tetragonal Al<sub>3</sub>Ti [I4/mmm, #139], migration of the B interstitial, highest-energy transition state of (001) in-plane migration, B with 4 Al and 2 Ti neighbors by r²SCAN -> minimum B-Al distance 1.95 Å, minimum B-Ti distance 2.17 Å, separation of the boron atom from the closest ideal B-neighboring aluminum lattice site 1.42 Å, jump length of B 2.41 Å